CoPt2Si6 (space group I4/mmm), on the lattice of CoNi2Si6 | GGA-PBE | electronic density of states near the Fermi level (within about 0.2 eV): 0.127 states/eV per atom
Hf5VC4 (space group P-3m1) | GGA-PBE (remark: doubtful: the k-mesh, or the interpolation on it, may be too coarse) | electronic density of states near the Fermi level (within about 0.2 eV): 0.334 states/eV per atom
CeMg2Si2-type BaPd₂As₂ | vdW-DF-cx | electronic density of states near the Fermi level (within about 0.2 eV): 0.387 states/eV per atom
CoNiSi2 (space group Pmm2), -1.5% uniaxial strain along [001] | WC | electronic density of states near the Fermi level (within about 0.2 eV): 0.388 states/eV per atom | ⟨vF⟩: 3.808 10⁵ m/s | spin polarization near EF: -24.29 % | max. atomic spin moment ms: 0.298 Bohr magnetons
SbO2F (space group P4/mmm) | DFT-LDA | electronic density of states near the Fermi level (within about 0.2 eV): 0.129 states/eV per atom
Al₃PNSb (space group P3m1) | GGA-PBEsol | electronic density of states near the Fermi level (within about 0.2 eV): 0.288 states/eV per atom
V₂Se₅ (space group I4/mmm), at 4 GPa | GGA-PBE (remark: doubtful: the k-mesh, or the interpolation on it, may be too coarse) | electronic density of states near the Fermi level (within about 0.2 eV): 0.712 states/eV per atom
PdAu₃ (space group Pm3̄m), on the lattice of NiAu3 | GGA-PBE | electronic density of states near the Fermi level (within about 0.2 eV): 0.340 states/eV per atom
Fe₃Co₃Si₂ (space group R3m), +1% biaxial strain in the (0001) plane, other dimensions held | DFT-LDA | electronic density of states near the Fermi level (within about 0.2 eV): 0.770 states/eV per atom | spin polarization near EF: -33.45 % | max. atomic spin moment ms: 2.521 Bohr magnetons | strain energy: 3.621 meV per atom | average in-plane normal stress (+ tensile, − compressive): 5.818 GPa
YAg₂P₂ (space group I4/mmm), on the lattice of YNi2P2 | GGA-PBE | electronic density of states near the Fermi level (within about 0.2 eV): 0.349 states/eV per atom
CaCu5-type LaNi5 (space group P6/mmm) | GGA-PBEsol | electronic density of states near the Fermi level (within about 0.2 eV): 1.012 states/eV per atom | spin polarization near EF: -25.19 % | max. atomic spin moment ms: 0.306 Bohr magnetons
In₄N₃As (space group Pmm2) | r²SCAN | electronic density of states near the Fermi level (within about 0.2 eV): 0.083 states/eV per atom
ReSSe (space group P-3m1), +1% biaxial strain in the (0001) plane | r2SCAN+D3(BJ) | electronic density of states near the Fermi level (within about 0.2 eV): 0.839 states/eV per atom | strain energy: 1.497 meV per atom | average in-plane normal stress (+ tensile, − compressive): 0.797 GPa
LaMnGa2 (space group P4/mmm), +2.4% biaxial strain in the (001) plane | GGA-PBEsol | electronic density of states near the Fermi level (within about 0.2 eV): 0.812 states/eV per atom | spin polarization near EF: -29.93 % | max. atomic spin moment ms: 3.160 Bohr magnetons | strain energy: 7.474 meV per atom | average in-plane normal stress (+ tensile, − compressive): 2.729 GPa
Li2AuGa (space group F-43m), at 5 GPa | DFT-LDA | electronic density of states near the Fermi level (within about 0.2 eV): 0.271 states/eV per atom | ⟨vF⟩: 11.00 10⁵ m/s
Hf₂CuAl₃ (space group Cm) | DFT-LDA | electronic density of states near the Fermi level (within about 0.2 eV): 0.369 states/eV per atom